Formula  Space group  Case  Theory  Remark  Result  experiment
Ag2In2S3Te  C2  As substituting for Te, 20% As  BEEF-vdW  -  theoretical E_gap (HOMO-LUMO) 0.048 eV  -
Fe2O9Sr3Zr  #164  Rh_Fe, 1 in 6  HSE06  -  net spin magnetic moment per cell 19 μ_B; maximum site-projected spin moment 3.912 μ_B  -
O6ScY3  #36  F_i^×, 40-atom cell, from the pure elements  PBEsol  -  E_f -0.92 eV  -
AlTa2  #141  -  HSE06  -  density of states within about 0.4 eV of the Fermi energy 0.357 states/eV per atom  -
IrNi3Cu2  P-3m1  -  MVS  -  density of states within about 0.4 eV of the Fermi energy 0.894 states/eV per atom; DOS spin polarization near E_F -62.13 %  -
CO3Tl2  #12  O_i^×, 36-atom cell, from the pure elements  HSE06  doubtful: it includes the strain energy of another functional's geometry  E_f 0.57 eV  -
MgZn6O7  R3m  neutral O vacancy (site 5 of 7), 42-atom cell  r²SCAN  -  theoretical width of the largest electronic gap close to E_F 1.395 eV; theoretical E_gap (HOMO-LUMO) 1.395 eV  -
orthorhombic GaLaO3  #62  Ge_O (site 1 of 2), 1 in 24  PBEsol  -  energy of substitution 8.81 eV  -
As2BiSb3Y6  #2  Bi_Sb^× (site 1 of 2), 36-atom cell, from the pure elements  PBEsol  -  E_f 0.56 eV  -
Cu3Mg2P  #194  -  HSE06  doubtful: it includes the strain energy of another functional's geometry  ΔH_f -0.26 eV per atom  -
CuHfSc2  #123  (110) facet, 6.7 Å film  r²SCAN+SOC  doubtful: it includes the strain energy of another functional's geometry  specific surface energy 1.45 J m⁻²  -
Mo13Nb3  #38  Re_Mo (site 6 of 7), 1 in 26  OFR2  -  density of states within about 0.4 eV of the Fermi energy 0.560 states/eV per atom  -
As2Ga4PSb  #82  -  GFN1-xTB (tight binding)  -  bulk modulus K 60 GPa  -
L12 Al3Ti  #221  (111) facet, 6.8 Å film  r²SCAN  -  average nearest-neighbour interatomic distance 2.740 Å; slab thickness d between the centres of the outermost atoms 4.910 Å; separation of the closest pair of atoms 2.659 Å  -
CaF2  Fm-3m  Nb substituting for Ca, 12.5% Nb  DSH  -  theoretical width of the largest electronic gap close to E_F 7.563 eV  undoped CaF2 (Fm-3m): band gap = 11.8 eV (indirect)
Mo4TaTi  #65  (100) facet, 6.7 Å film  HSE06  doubtful: it includes the strain energy of another functional's geometry  specific surface energy 3.14 J m⁻²  -
Au2CoCuSn4  #156  -  HSE06  -  density of states within about 0.2 eV of the Fermi energy 0.323 states/eV per atom  -
Al10Au2Mn  #12  far pair  PBEsol+DMFT  doubtful: the result may owe much to the strain of another method's geometry  max. long-lived d moment (PM state) 1.250 μ_B; largest instantaneous d-shell moment m_inst 2.251 μ_B  -
RhSbZn  #216  (110) facet, 17.1 Å film  HSE06  doubtful: it includes the strain energy of another functional's geometry  specific surface energy 1.01 J m⁻²  -
Ca4Sn2Zn  #166  V_Ca^× (5-fold site), 28-atom cell, from the pure elements  AM05  doubtful: it includes the strain energy of another functional's geometry  E_f 1.92 eV  -
CuGa5Ti4  #83  -  PBEsol  -  lowest optical-branch frequency at the BZ center (negative for an imaginary mode) 93.25 cm⁻¹  -
PtSc6Se5  #12  (010) facet, 11.5 Å film  r²SCAN  -  E_vac − E_VBM 2.99 eV  -
HfSn2Se6  -  sheet  GAM  -  electron affinity χ 5.64 eV  -
6H-BaRuO3  P63/mmc  Cu substituting for Ru (site 2 of 2), 1 in 6  PBEsol  -  energy of substitution 0.94 eV  -
Ca3STe2  #194  (10-10) facet, 3.7 Å film  sX-LDA  -  theoretical energy band gap 0.96 eV  -
In5NP4  #160  (11-20) facet, 8.1 Å film  PBEsol  -  specific surface energy 0.57 J m⁻²  -
Ge2HoRu2  #139  -  HSE06  -  density of states within about 0.2 eV of the Fermi energy 0.363 states/eV per atom; DOS spin polarization near E_F -1.37 %; maximum site-projected spin moment 4.052 μ_B  ordered moment = 6.6 μB (for Ho)
NbNiSi  #62  (001) facet, 10.5 Å film  r²SCAN  -  average nearest-neighbour interatomic distance 2.399 Å; slab thickness d between the centres of the outermost atoms 9.231 Å; separation of the closest pair of atoms 2.262 Å  -
Ca3NiGa3  P-1  Pd substituting for Ni, 1 in 4  HSE06  -  energy of substitution -1.18 eV  -
CrSbSe  #198  -  r²SCAN  -  directionally averaged hole effective mass (harmonic mean) 0.530 m₀; maximum site-projected spin moment 3.160 μ_B  -
Al12V  #204  Ga_Al, 1 in 24  r²SCAN  -  lattice parameter along the a axis 7.524 Å; average distance from the impurity site to the 11 nearest atoms 2.810 Å; volumetric strain based on volume per atom -0.039 %  -
FeO6Sb2  -  slab cut parallel to the (100) plane, about 9 Å thick, with S for the outermost O  PBEsol  -  net magnetic moment μ 0.44 Bohr magnetons per atom  -